crystal & space group & functional & result \\
\hline
strontium tin oxide (SrSnO2) & Pmmn, orthorhombic & r2SCAN+rVV10 & electron mass (along a) 0.28 m_e; electron mass (along b) 2.0 m_e; electron mass (along c) 8.0 m_e \\
magnesium nickel tungsten oxide (MgNi2WO6) & R3, rhombohedral & r2SCAN+U & electron mass (in the ab plane) 5.8 m_e; electron mass (along c) 9.6 m_e \\
calcium silver telluride (CaAg2Te2) & P-3m1, trigonal & r2SCAN+rVV10 & electron mass (in the ab plane) 0.19 m_e; electron mass (along c) 0.13 m_e \\
C14H8CuN6O2 & P-1, triclinic & r2SCAN+rVV10 & electron mass (at 19° from a) 3.5 m_e; electron mass (at 9° from [111]) 10 m_e; electron mass (at 16° from [11−1]) 11 m_e \\
yttrium silver bromide (YAgBr4) & C2/m, monoclinic & r2SCAN+rVV10 & electron mass (along b) 0.41 m_e; electron mass (along a) 3.6 m_e \\
Li3TbDy2Se6 & C2/m & r2SCAN & electron mass (along b) 0.41 m_e; electron mass (along a) 0.41 m_e; electron mass (normal to the ab plane) 0.54 m_e \\
MgV2Co3Sb3 & Cc & r2SCAN & electron mass (at 9° from [101]) 1.8 m_e; electron mass (at 9° from [10−1]) 2.4 m_e; electron mass (along b) 2.7 m_e \\
silver indium fluoride (AgInF5) & Immm, orthorhombic & r2SCAN & electron mass (along c) 1.6 m_e; electron mass (along b) 3.8 m_e; electron mass (along a) 7.3 m_e \\
Ba3GeSe4 & Pm, monoclinic & r2SCAN+rVV10 & electron mass (along b) 0.27 m_e; electron mass (along a) 1.1 m_e; electron mass (normal to the ab plane) 31 m_e \\
H3BO3 & P32, trigonal & r2SCAN+rVV10 & electron mass (in the ab plane) 0.60 m_e; electron mass (along c) 0.54 m_e \\
C11H9N5S & P-1, triclinic & r2SCAN+rVV10 & electron mass (at 2° from [1−11]) 2.4 m_e; electron mass (at 10° from [110]) 48 m_e \\
AgPuO(PO4) & C2/c, monoclinic & r2SCAN & electron mass (along c) 2.3 m_e \\
K3VS4 & Pnma & r2SCAN+rVV10 & electron mass (along a) 2.1 m_e; electron mass (along c) 3.5 m_e; electron mass (along b) 4.4 m_e \\
C18H16O6 & P-1 & r2SCAN+rVV10 & electron mass (at 2° from a) 1.8 m_e; electron mass (at 5° from the normal to the ac plane) 13 m_e; electron mass (at 2° from the normal to the ab plane) 48 m_e \\
strontium calcium cobalt nitride (SrCaCoN2) & C2/m, monoclinic & r2SCAN & electron mass (at 7° from the normal to the ab plane) 0.73 m_e; electron mass (at 7° from a) 1.3 m_e; electron mass (along b) 6.7 m_e \\
C15H15FN2O2 & P-1 & r2SCAN+rVV10 & electron mass (at 17° from [110]) 6.9 m_e; electron mass (at 16° from [1−11]) 16 m_e; electron mass (at 19° from [1−1−1]) 40 m_e \\
cesium rubidium neptunium oxide (CsRbNpO4) & I4mm, tetragonal & r2SCAN & electron mass (in the ab plane) 1.5 m_e \\
Cd2B2O5 & P-1, triclinic & r2SCAN & electron mass (at 14° from the normal to the bc plane) 0.42 m_e; electron mass (at 15° from the normal to the ab plane) 0.44 m_e; electron mass (at 3° from b) 0.48 m_e \\
Rb2(NH3)2C2 & C2/m & r2SCAN & electron mass (at 8° from [10−1]) 0.82 m_e; electron mass (along b) 0.96 m_e; electron mass (at 12° from [101]) 1.6 m_e \\
copper zinc aluminum selenide (CuZn2AlSe4) & I-42m, tetragonal & r2SCAN & electron mass (in the ab plane) 0.15 m_e; electron mass (along c) 0.15 m_e \\
C21H21ClSn & R3 & r2SCAN+rVV10 & electron mass (in the ab plane) 5.6 m_e; electron mass (along c) 2.8 m_e \\
Pb3O2(SO3) & Cmc21 & r2SCAN+rVV10 & electron mass (along b) 0.63 m_e; electron mass (along a) 1.2 m_e; electron mass (along c) 1.6 m_e \\
FrTiI3 & C2/m & r2SCAN+U+rVV10 & electron mass (at 4° from [10−1]) 13 m_e; electron mass (at 21° from the normal to the ab plane) 16 m_e; electron mass (along b) 27 m_e \\
K2Mg2TeO6 & C2/m, monoclinic & r2SCAN & electron mass (at 5° from a) 0.47 m_e; electron mass (along b) 0.49 m_e; electron mass (at 5° from the normal to the ab plane) 0.65 m_e \\